Computed values

crystal & space group & system & theory & remark & result \\
\hline
ordered YTiSi$_{0.75}$Ge$_{0.25}$ & I4mm & - & GGA-PBEsol & without LO-TO splitting & highest phonon wavenumber at q = 0 (without LO–TO splitting) 312 1/cm \\
MoBr$_{6}$ & R-3 & 8 GPa & HSE & - & theoretical lowest direct bandgap 0.215 eV \\
SrBe$_{2}$P$_{2}$ & P-3m1 & - & HSE & - & theoretical band gap E$_{g}$ 1.3 eV \\
Hf$_{2}$PdAg & P4/mmm & at the lattice parameters of Lu$_{2}$PdAg & r²SCAN & doubtful & mean Fermi velocity ⟨v$_{F}$⟩ 3.385 10⁵ m/s \\
LiSrAs & P63/mmc & - & mBJ & - & electron band mass 0.47 mₑ \\
ordered W$_{0.5}$Mo$_{0.5}$S$_{2}$ & P-6m2 & - & HSE06+D3(BJ) & - & minimum optical phonon frequency ω$_{min}$ at the Γ point (imaginary modes negative) 38.48 1/cm \\
BaS$_{3}$ & Aea2 & +1.2% [010] uniaxial strain & OFR2 & - & strain energy 0.364 meV per atom; uniaxial stress (tension positive) 0.394 GPa \\
AgBiSBr$_{2}$ & Cmcm & - & PET-OMAD-S (machine-learned potential) & without LO-TO splitting & highest phonon wavenumber at q = 0 (without LO–TO splitting) 277 1/cm \\
YHfRuAg & P4mm & - & GGA-PBEsol & - & electron-phonon resistivity at 300 K 23 μΩ·cm \\
Ba$_{2}$SrSc & F-43m & - & GGA-PBEsol & - & ΔE$_{f}$ 0.3 eV/atom \\
FePdPt$_{2}$ & P4/mmm & - & SevenNet-l3i5 (machine-learned potential) & - & volume per atom 15 Å³/atom \\
Y$_{2}$AgGe & Amm2 & at the lattice parameters of Y$_{2}$AgSi & HSE03 & - & near-Fermi-level density of states (DOS, window half-width ≈ 0.2 eV) 0.531 states/eV per atom; mean Fermi velocity ⟨v$_{F}$⟩ 3.167 10⁵ m/s \\
MgGa2GeN4 & I-42m & - & GLLB-SC & - & directionally averaged hole effective mass (harmonic mean) 0.667 mₑ \\
InGaSb & P63/mmc & - & rVV10 & - & ΔE$_{f}$ 0.0 eV/atom \\
K3Ta2AsO9 & P-3m1 & - & MVS & - & theoretical lowest direct bandgap 3.684 eV \\
SrCaAuAs & F-43m & - & GGA-PBEsol & - & stiffness matrix element C44 21.29 GPa; VRH Poisson's ratio 0.269; isotropic aggregate V$_{P}$ 3.675 km/s; S-wave velocity of the polycrystalline material 2.067 km/s; θ$_{D}$^el 234.9 K \\